Simulation summary

Sc3TeS2 (P-3m1), pressurized to 1 GPa / optPBE-vdW / electronic DOS in a window of about ±0.4 eV centered on the Fermi energy: 0.607 states/eV per atom
Ge3Se4 (Pbam) / r²SCAN / electronic DOS in a window of about ±0.4 eV centered on the Fermi energy: 0.365 states/eV per atom
orthorhombic CaVO3, pressurized to 8 GPa / GGA-PBEsol / electronic DOS in a window of about ±0.4 eV centered on the Fermi energy: 0.349 states/eV per atom / spin polarization ratio near the Fermi energy: 10.41 % / max. atomic spin moment ms: 0.159 μB
Nb7Ni (R-3m), -0.5% [11-20] uniaxial strain / HSE / electronic DOS in a window of about ±0.4 eV centered on the Fermi energy: 0.739 states/eV per atom / strain energy Es: 0.232 meV per atom / σ_uniaxial (tensile > 0): -0.745 GPa
Nb3AlN2 (P63/mmc), -3% biaxial strain in the (0001) plane / LDA / electronic DOS in a window of about ±0.4 eV centered on the Fermi energy: 0.586 states/eV per atom
ZrTiTa12W2 (Fm-3), +3% [110] uniaxial strain / AM05 / electronic DOS in a window of about ±0.4 eV centered on the Fermi energy: 1.014 states/eV per atom
SrPbCuO2F2 (Cmcm) / GGA-PBEsol / electronic DOS in a window of about ±0.4 eV centered on the Fermi energy: 0.244 states/eV per atom / G_VRH: 40.72 GPa / Hill Young's modulus EH: 107.6 GPa / isotropic Poisson ratio (VRH): 0.321 / polycrystalline longitudinal sound velocity: 4.702 km/s / polycrystalline transverse sound velocity: 2.412 km/s
Au4AlGa (Pmc2_1) / rMS-RPBEl / electronic DOS in a window of about ±0.4 eV centered on the Fermi energy: 0.225 states/eV per atom
VZnHgGa (Amm2) / HSE / electronic DOS in a window of about ±0.4 eV centered on the Fermi energy: 0.261 states/eV per atom
HfV2N3 (P21/m) / r²SCAN / electronic DOS in a window of about ±0.4 eV centered on the Fermi energy: 0.361 states/eV per atom
Ta6W5Al (Immm) / r²SCAN / electronic DOS in a window of about ±0.4 eV centered on the Fermi energy: 0.663 states/eV per atom / G_VRH: 94.41 GPa / Hill Young's modulus EH: 250.4 GPa / isotropic Poisson ratio (VRH): 0.326 / polycrystalline longitudinal sound velocity: 4.678 km/s / polycrystalline transverse sound velocity: 2.376 km/s
Ti3Se5 (C2/c), +3.6% [010] uniaxial strain / vdW-DF-C09 / electronic DOS in a window of about ±0.4 eV centered on the Fermi energy: 0.736 states/eV per atom
RuNi12Ga3 (P4/mmm) / r²SCAN / electronic DOS in a window of about ±0.4 eV centered on the Fermi energy: 0.731 states/eV per atom / spin polarization ratio near the Fermi energy: -34.90 % / max. atomic spin moment ms: 1.571 μB
Rh3Co13 (Cmm2) / r²SCAN / electronic DOS in a window of about ±0.4 eV centered on the Fermi energy: 0.849 states/eV per atom / spin polarization ratio near the Fermi energy: -57.52 % / max. atomic spin moment ms: 1.949 μB
Ag12Al5In (P-62m) / HSE / electronic DOS in a window of about ±0.4 eV centered on the Fermi energy: 0.244 states/eV per atom
Ga2Al4N5P (P3m1) / HSE / electronic DOS in a window of about ±0.4 eV centered on the Fermi energy: 0.029 states/eV per atom
ScU3Cu8Si8 (I4mm), under biaxial strain of +3% in the (001) plane / HSE / electronic DOS in a window of about ±0.4 eV centered on the Fermi energy: 0.276 states/eV per atom / spin polarization ratio near the Fermi energy: 15.33 % / max. atomic spin moment ms: 2.064 μB
TaWMo2S8 (Cm), -3.6% biaxial strain in (100), no Poisson relaxation / GFN1-xTB (tight binding) / electronic DOS in a window of about ±0.4 eV centered on the Fermi energy: 0.371 states/eV per atom / strain energy Es: 31.32 meV per atom / avg. in-plane stress (+ = tension): -8.811 GPa
Mg4Sc6HfZr (I4/mmm) / HISS / electronic DOS in a window of about ±0.4 eV centered on the Fermi energy: 0.665 states/eV per atom
Fe6Cu3PdIr2 (P4/mmm) / HSE / electronic DOS in a window of about ±0.4 eV centered on the Fermi energy: 0.500 states/eV per atom / spin polarization ratio near the Fermi energy: -34.76 % / max. atomic spin moment ms: 3.301 μB
W5MoN6 (P3m1) / WC / electronic DOS in a window of about ±0.4 eV centered on the Fermi energy: 0.671 states/eV per atom
MnFePtNi (Pmmm), at 3 GPa / BLYP / electronic DOS in a window of about ±0.4 eV centered on the Fermi energy: 0.867 states/eV per atom / max. atomic spin moment ms: 3.166 μB
Ba3Sr2CaPd3Ag3 (C2), -1% biaxial strain in the (100) plane / r²SCAN / electronic DOS in a window of about ±0.4 eV centered on the Fermi energy: 0.484 states/eV per atom / strain energy Es: 1.218 meV per atom / avg. in-plane stress (+ = tension): -0.649 GPa
ZrCo2Al (Fm-3m) / MS0 / electronic DOS in a window of about ±0.4 eV centered on the Fermi energy: 0.428 states/eV per atom / spin polarization ratio near the Fermi energy: 50.41 % / max. atomic spin moment ms: 0.823 μB
Fe3Zn (R-3m), no spin / optB86b-vdW / electronic DOS in a window of about ±0.4 eV centered on the Fermi energy: 1.491 states/eV per atom
Co3Pt5 (Cmmm), FM / LAK / electronic DOS in a window of about ±0.4 eV centered on the Fermi energy: 0.612 states/eV per atom / spin polarization ratio near the Fermi energy: -42.58 % / max. atomic spin moment ms: 2.334 μB
Ru4SiGe (Pmc2_1) / LDA / electronic DOS in a window of about ±0.4 eV centered on the Fermi energy: 0.846 states/eV per atom
In5Zn (Pmma) / HSE / electronic DOS in a window of about ±0.4 eV centered on the Fermi energy: 0.381 states/eV per atom
MnRu2Zn (R-3m) / SOGGA11 / electronic DOS in a window of about ±0.4 eV centered on the Fermi energy: 1.104 states/eV per atom / max. atomic spin moment ms: 2.344 μB
Mo3InO9 (P6mm), +2.4% [0001] uniaxial strain / GGA-PBEsol / electronic DOS in a window of about ±0.4 eV centered on the Fermi energy: 0.312 states/eV per atom / spin polarization ratio near the Fermi energy: 14.54 % / max. atomic spin moment ms: 0.206 μB / strain energy Es: 1.472 meV per atom / σ_uniaxial (tensile > 0): 1.671 GPa
YAuZn (Pnma) / r2SCAN+SOC / electronic DOS in a window of about ±0.4 eV centered on the Fermi energy: 0.580 states/eV per atom
Pt5Se9Te (Cm) / GAM / electronic DOS in a window of about ±0.4 eV centered on the Fermi energy: 0.293 states/eV per atom